{"compound": "zinc-blende BAs", "system": "Ti(B), neutral charge state, 1 unpaired electron, off-site Ti, resembling a vacancy–interstitial pair", "method": "hybrid DFT (HSE06)", "remark": "its small supercell probably lowers the symmetry; rough, as its electronic state depends on the k-points", "distance from Ti to As (the 5th nearest As among the neighbors of Ti and of its starting site) [Å]": 2.61, "stretching force constant between Ti and As (the 5th nearest As among the neighbors of Ti and of its starting site) [eV/Å²]": 6.0, "distance from Ti to As (the 6th nearest As among the neighbors of Ti and of its starting site) [Å]": 2.62, "stretching force constant between Ti and As (the 6th nearest As among the neighbors of Ti and of its starting site) [eV/Å²]": 4.9, "distance from Ti to As (the 7th nearest As among the neighbors of Ti and of its starting site) [Å]": 3.91, "stretching force constant between Ti and As (the 7th nearest As among the neighbors of Ti and of its starting site) [eV/Å²]": 0.5}